Relaxed structures from a DFT study of interstitial O at the Σ5 (310)[001] symmetric tilt grain boundary in θ-CuAl2

They can include metastable forms and reference structures, such as a clean host or a free molecule. Learned potentials proposed many of the starting structures, and made any amorphous part.

A bicrystal and its third vector (Al112Cu56O), relaxed in r2SCAN:
169
Lattice="9.5995 0 -0.0014 -2.3999 9.4891 0.0059 -0.0039 0.0157 26.7503" pbc="T T T"
Cu 1.185 1.06 0
Cu 5.984 1.063 0.001
Cu 8.39 1.058 0.001
Al -0.014 3.394 0.003
Al 4.786 3.395 0.002
Al -0.01 6.39 0.017
Al 4.779 6.389 0.012
Al 2.388 8.308 0.002
Al -0.013 8.811 1.519
Al 4.783 8.812 1.521
Al 2.391 2.554 1.643
Al 7.189 2.552 1.648
Cu -1.188 4.746 1.988
Cu 1.16 4.741 1.985
Cu 5.961 4.747 1.987
Cu 3.616 4.751 1.984
Al 4.786 0.732 2.247
Al -0.014 0.73 2.25
Al 2.389 6.949 2.268
Al 7.189 6.949 2.269
Al -0.019 3.116 3.519
Al 4.787 3.117 3.513
Al -0.009 6.299 3.617
Al 4.788 6.3 3.626
Cu -1.211 8.555 3.797
Cu 1.182 8.562 3.786
Cu 3.594 8.563 3.792
Cu 5.983 8.559 3.791
Al 2.383 1.307 4.073
Al 7.191 1.306 4.081
Al 2.383 4.502 4.21
Al 7.187 4.506 4.22
Al 4.784 0.62 5.427
Al 2.392 6.935 5.371
Al 7.185 6.938 5.403
Al -0.019 0.593 5.464
Cu 1.185 2.826 5.735
Cu 3.584 2.848 5.733
Cu 5.989 2.843 5.734
Cu 8.381 2.829 5.741
Al -0.026 5.07 5.995
Al 4.786 5.093 6.02
Al -0.013 8.295 6.049
Al 4.787 8.293 6.059
Al 2.394 1.201 7.292
Al 7.174 1.201 7.312
Al 2.38 4.411 7.338
Al 7.178 4.416 7.356
Cu 1.18 6.638 7.571
Cu 3.573 6.681 7.649
Cu 5.98 6.663 7.639
Cu -1.207 6.659 7.651
Al 2.407 8.944 7.804
Al 7.162 8.9 7.882
Al -0.014 2.497 7.966
Al 4.797 2.57 7.965
Al -0.054 4.895 9.105
Al 0.043 8.256 9.147
Al 4.802 4.99 9.153
Al 4.783 8.179 9.301
Cu 1.195 0.894 9.589
Cu 5.972 0.905 9.583
Cu 8.369 0.922 9.585
Cu 3.58 1.001 9.554
Al 2.373 3.197 9.735
Al 7.174 3.187 9.758
Al 2.316 6.222 9.778
Al 7.176 6.386 9.862
O 1.178 7.557 10.542
Al -0.034 2.509 11.108
Al 4.778 2.558 11.123
Al 7.171 8.766 11.142
Al 2.327 8.924 11.209
Cu 1.205 4.648 11.425
Cu 6.011 4.745 11.397
Cu 3.546 4.793 11.381
Cu 8.37 4.783 11.378
Al 4.788 6.956 11.735
Al 7.18 0.727 11.878
Al 2.346 0.808 11.912
Al 0.021 6.872 11.896
Al -0.038 1.194 13.409
Al 4.778 1.222 13.417
Al 7.13 3.118 13.426
Al -0.046 4.211 13.399
Al 4.763 4.338 13.388
Al 2.375 6.102 13.429
Al 7.157 6.099 13.407
Cu -1.224 8.443 13.367
Cu 3.554 8.44 13.363
Cu 5.97 8.447 13.384
Al 2.382 3.131 13.467
Cu 1.166 8.482 13.474
Al 2.369 0.708 14.937
Al 7.168 0.684 14.914
Al 4.758 6.968 15.035
Al -0.053 6.953 15.065
Cu 1.184 4.768 15.387
Cu 3.535 4.772 15.389
Cu 5.988 4.778 15.391
Cu 8.338 4.753 15.38
Al 7.169 8.777 15.636
Al -0.026 2.556 15.674
Al 4.77 2.58 15.674
Al 2.381 8.789 15.664
Al 2.366 6.396 16.918
Al 7.177 6.394 16.913
Al 2.363 3.214 17.02
Al 7.167 3.214 17.023
Cu 1.177 0.946 17.192
Cu 3.569 0.963 17.203
Cu 5.975 0.956 17.19
Cu 8.367 0.952 17.191
Al -0.026 8.215 17.494
Al 4.768 8.212 17.476
Al -0.031 5.006 17.62
Al 4.768 5.014 17.617
Al -0.026 2.571 18.789
Al 4.775 2.583 18.788
Al 2.376 8.919 18.869
Al 7.173 8.919 18.872
Cu -1.226 6.681 19.133
Cu 1.172 6.68 19.139
Cu 3.575 6.683 19.132
Cu 5.97 6.682 19.13
Al 2.371 4.437 19.406
Al 7.173 4.436 19.407
Al 2.375 1.219 19.461
Al 7.173 1.217 19.455
Al -0.028 5.1 20.749
Al 4.775 5.102 20.746
Al -0.025 8.317 20.698
Al 4.775 8.318 20.697
Cu 1.177 2.857 21.018
Cu 3.574 2.855 21.019
Cu 5.977 2.856 21.02
Cu 8.373 2.853 21.021
Al -0.022 0.617 21.283
Al 4.777 0.617 21.281
Al 2.376 6.963 21.367
Al 7.174 6.965 21.365
Al 2.378 4.531 22.531
Al 7.178 4.529 22.533
Al 2.377 1.325 22.666
Al 7.176 1.324 22.668
Cu -1.218 8.585 22.963
Cu 1.172 8.587 22.963
Cu 3.58 8.585 22.962
Cu 5.973 8.586 22.962
Al -0.023 6.327 23.131
Al 4.777 6.327 23.129
Al -0.024 3.143 23.237
Al 4.773 3.144 23.236
Al -0.021 0.752 24.506
Al 4.777 0.755 24.504
Al 2.378 6.976 24.485
Al 7.18 6.975 24.479
Cu -1.196 4.772 24.766
Cu 1.152 4.772 24.759
Cu 3.605 4.773 24.763
Cu 5.952 4.773 24.762
Al 2.381 2.582 25.102
Al 7.181 2.582 25.105
Al -0.021 8.83 25.238
Al 4.775 8.831 25.238
Cu 3.586 1.074 26.747
Al 2.38 5.236 26.747
Al 7.181 5.255 26.749
Al 7.182 8.322 26.75

A bicrystal and its third vector (Al56Cu28O), relaxed in r2SCAN:
85
Lattice="4.7997 0 -0.0036 2.3999 9.4891 0.0033 -0.0201 0.0143 26.7779" pbc="T T T"
Al 4.796 3.382 -0.004
Al 4.794 6.377 0.01
Al 4.796 8.796 1.509
Al 2.4 2.543 1.634
Cu 3.622 4.742 1.978
Cu 5.969 4.736 1.968
Al 4.798 0.726 2.237
Al 2.399 6.943 2.257
Al 4.795 3.11 3.501
Al 4.801 6.298 3.606
Cu 3.603 8.555 3.787
Cu 5.993 8.557 3.774
Al 2.398 1.307 4.062
Al 2.392 4.506 4.198
Al 4.788 0.625 5.407
Al 2.404 6.932 5.375
Cu 1.2 2.84 5.721
Cu 3.592 2.851 5.722
Al 4.793 5.087 6.001
Al 4.798 8.3 6.039
Al 2.398 1.211 7.289
Al 2.39 4.424 7.329
Cu 5.992 6.652 7.578
Cu 3.595 6.693 7.669
Al 2.395 8.953 7.795
Al 4.811 2.527 7.941
Al 4.787 4.913 9.106
Al 4.86 8.261 9.16
Cu 1.192 0.877 9.593
Cu 3.582 1.009 9.553
Al 2.383 3.208 9.74
Al 2.328 6.254 9.791
O 5.988 7.577 10.555
Al 4.78 2.537 11.124
Al 2.321 8.948 11.225
Cu 1.231 4.66 11.444
Cu 3.584 4.847 11.362
Al 2.351 0.848 11.933
Al 4.847 6.893 11.906
Cu 3.56 8.446 13.347
Al 4.764 1.234 13.443
Al 4.741 4.263 13.404
Al 2.335 3.136 13.537
Al 2.36 6.095 13.463
Cu 5.962 8.5 13.49
Al 2.362 0.711 14.961
Al 4.734 6.967 15.073
Cu 3.524 4.764 15.401
Cu 5.97 4.779 15.409
Al 4.765 2.575 15.705
Al 2.377 8.797 15.678
Al 2.36 6.399 16.931
Al 2.352 3.213 17.037
Cu 1.168 0.952 17.218
Cu 3.561 0.965 17.231
Al 4.758 8.218 17.506
Al 4.755 5.008 17.633
Al 4.763 2.582 18.813
Al 2.365 8.914 18.893
Cu 3.56 6.672 19.149
Cu 5.956 6.677 19.151
Al 2.356 4.43 19.43
Al 2.364 1.21 19.483
Al 4.757 8.306 20.718
Al 4.759 5.091 20.763
Cu 1.163 2.845 21.039
Cu 3.559 2.843 21.043
Al 4.763 0.605 21.305
Al 2.361 6.952 21.384
Al 2.362 4.52 22.552
Al 2.36 1.307 22.688
Cu 3.565 8.569 22.982
Cu 5.957 8.57 22.982
Al 4.76 6.313 23.151
Al 4.759 3.124 23.255
Al 4.762 0.729 24.526
Al 2.363 6.958 24.5
Cu 3.585 4.752 24.78
Cu 5.932 4.756 24.774
Al 2.356 2.566 25.128
Al 4.758 8.805 25.258
Cu 1.176 1.058 26.772
Cu 3.581 1.057 26.765
Al 2.377 5.232 26.763
Al 2.382 8.303 26.771
